HSE06 on r2SCAN geometries predicts that an O atom (bonded to 2 In, 1 Ga and 1 Zn; 3.26 Å from the defect) at an O vacancy (charge 0; the missing O was bonded to 1 Ga and 3 Zn; nearest metals Zn at 1.7 Å, Zn at 1.8 Å, Ga at 1.8 Å, Zn at 2.6 Å and In at 3.4 Å) in InGaZnO4 in the amorphous phase (remark: such values missed their lab check; a learned potential made the glass; the sign means little, as η is near 1) has a quadrupole coupling C_Q of ¹⁷O of -1.12 MHz.